K₂BaGa₄Si₈Te₂₄ in P422, no. 89; r2SCAN+rVV10; net magnetization 0.0 μ_B/atom
Tl2Si2O5 in Fm-3m; HSE06; theoretical E_g^dir 4.03 eV; theoretical E_g (with SOC) 3.93 eV; density ρ 4.72 g/cc; energy relative to competing phases -19 meV/atom
WRe₂Fe₂CoP₃ in Pnma, no. 62; r²SCAN; density ρ 12.89 g/cc; energy relative to competing phases 64 meV/atom; cohesive energy 5.54 eV/atom; density of states at the Fermi level 0.38 per eV per atom
SrNi4O8 in R-3m; r2SCAN+U; net magnetization 0.0 μ_B/atom
Ca₇PtGa₁₆Se₁₆S₁₆ in P2, no. 3; PBEsol; formation enthalpy -1.0 eV/atom
CH in P-3m1, (0001) surface; r2SCAN+D4; E_vac − E_VBM 4.8 eV
Bi₈As₈O₂₃ in P1, no. 1; r2SCAN+rVV10; shear modulus 28 GPa; modulus of elasticity in tension 67 GPa
RaBaWO₅ in C2/m, no. 12; HSE06; theoretical E_g^dir 4.38 eV